First-principles data

Task: estimate the ωB97M-V//r2SCAN+rVV10 result for OH adsorbed on dried amorphous SiO2, with strained, exposed Si and 1.4 free OH per nm² (coverage 0.69 per nm², intact) (remark: the same calculation in r2SCAN+rVV10 missed its lab check; one small patch, and a learned potential made the glass; the surface is metastable, as it has a lower form).
Answer: E$_{ad}$ (negative values indicate attraction to the surface) -1.51 eV

Task: estimate the HSE06 (partly with r2SCAN force constants) + T-matrix and Boltzmann transport result for gold at the gallium position in IGZO in R3m, no. 160 (ordered model, q = 0, defect density 1e20 cm⁻³, orientational average) (remark: the same calculation in r2SCAN missed its lab check; the real, disordered material conducts heat much less well).
Answer: thermal conductivity (lattice part, 200 K) 27.2 W/mK, thermal conductivity (lattice part, 400 K) 13.3 W/mK and thermal conductivity (lattice part, 600 K) 9.02 W/mK